First-principles data

We ran PBEsol on Hg3MgS4 (R3m, no. 160) (-1% [1-100] uniaxial strain) and found that its energy relative to the unstrained structure is 0.354 meV per atom and its uniaxial stress (tension positive) is -0.443 GPa.
We ran PET-MAD-S 1.6 (machine-learned potential) on YSc2Pd3 (P4/mmm) (+0.8% biaxial strain in the (001) plane) and found that its energy relative to the unstrained structure is 1.098 meV per atom and its average in-plane stress (tensile positive) is 1.151 GPa.
When Y2NBi (P4/nmm) (+4.5% shear strain between [100] and [001]) is calculated with PET-MAD-S 1.6 (machine-learned potential), the energy relative to the unstrained structure is 3.109 meV per atom and the shearing stress is 0.988 GPa.
We ran PET-OMAD-S (machine-learned potential) on Cs2InSb (P2_1/m, no. 11) (uniaxial ε_[010] = +1%, ε⊥ = 0) and found that its energy relative to the unstrained structure is 0.361 meV per atom and its uniaxial stress (tension positive) is 0.251 GPa.
When F4O2Os (P6_1, no. 169) (+1.5% (0001) biaxial strain, out-of-plane dimension fixed) is calculated with r2SCAN+D3(BJ), the energy relative to the unstrained structure is 0.659 meV per atom and the average in-plane stress (tensile positive) is 0.493 GPa.
When Cd5Se2Te5Zn2 (R3m, no. 160) (+1.6% [0001] uniaxial strain) is calculated with SevenNet-0 (machine-learned potential), the energy relative to the unstrained structure is 1.150 meV per atom and the uniaxial stress (tension positive) is 0.717 GPa.
When BaCuO2 (Cmmm, no. 65) (uniaxial ε_[010] = +1.6%, ε⊥ = 0) is calculated with PBEsol, the energy relative to the unstrained structure is 2.886 meV per atom and the uniaxial stress (tension positive) is 3.820 GPa.
When CGa2Mo2 (P6_3/mmc, no. 194) (-1.6% [0001] uniaxial strain) is calculated with SevenNet-l3i5 (machine-learned potential), the energy relative to the unstrained structure is 2.213 meV per atom and the uniaxial stress (tension positive) is -3.046 GPa.
We ran MACE-MPA-0 (machine-learned potential) on In2N4ScY (R3m, no. 160) (+3% (0001) biaxial strain, out-of-plane dimension fixed) and found that its energy relative to the unstrained structure is 27.72 meV per atom and its average in-plane stress (tensile positive) is 10.57 GPa.
When BiO2Y2 (I4/mmm, no. 139) (+2.4% [100] uniaxial strain) is calculated with r2SCAN (remark: doubtful), the energy relative to the unstrained structure is 2.161 meV per atom.
When β-InSe ([11-20]–[1-100] shear strain: +1.12%) is calculated with PET-MAD-S 1.6+D3(BJ) (machine-learned potential), the energy relative to the unstrained structure is 0.252 meV per atom and the shearing stress is 0.249 GPa.
We ran r2SCAN+rVV10 on PtS8Sn2Ta (P2/m, no. 10) (+1% (001) biaxial strain, out-of-plane dimension fixed) and found that its energy relative to the unstrained structure is 2.289 meV per atom and its average in-plane stress (tensile positive) is 1.716 GPa.